vdW-DF2 run on CoIrRu₁₆ (C2/m) (remark: doubtful: it includes the strain energy of another functional's geometry) finished: energy of formation = 0.22 eV per atom
DD-r2SCANH run on sanmartinite (zinc tungsten oxide), lanthanum replacing tungsten, 1 in 4 (remark: doubtful) finished: calculated widest gap near the Fermi level = 2.112 eV
PBE0 run on chalcopyrite cadmium germanium diarsenide (remark: doubtful: the cell isn't fully relaxed) finished: calculated widest gap near the Fermi level = 1.323 eV, calculated gap between filled and empty levels = 1.323 eV [observed: band gap = 0.53 eV (chalcopyrite, 298 K)]
HSE06 run on CaInO2Cl (C2/m), (100) surface, 10.8 Å film finished: calculated smallest direct gap = 3.334 eV
optB88-vdW run on LaRhSn3 (I4mm), neutral La vacancy, 25-atom cell finished: density of states within about 0.4 eV of the Fermi level = 0.385 states/eV per atom
HSE06 run on In₄GaAl₂P₇ (Imm2), selenium replacing phosphorus (site 3 of 7), 1 in 14 finished: calculated widest gap near the Fermi level = 1.677 eV, calculated gap between filled and empty levels = 0.000 eV
PBEsol run on Ga₂Al₄N₅As (Cm), neutral nitrogen monovacancy (site 3 of 5), 24-atom cell finished: density of states within about 0.4 eV of the Fermi level = 0.126 states/eV per atom
MACE-MPA-0 (machine-learned potential) run on Cs₂Li₂TiSe₄ (C222) finished: bulk modulus = 17 GPa